Compound	System	Functional	Remark	Bond length d(O-N) [Å]	Maximum harmonic wavenumber ν̃_max of the defect atoms, host held fixed [1/cm]	Bader charge on that O atom [e]	Bader charge on that N atom [e]
N on O's site in amorphous InGaZnO4 (cooled at 3 K/ps)	charge +1, as N bonded to an O, with O bonded to Ga at 1.87 Å, In at 2.58 Å, and N bonded to Ga at 1.99 Å, Zn at 2.03 Å, In at 2.18 Å	r2SCAN meta-GGA	a learned potential made the glass	1.496	842	-0.87	-0.90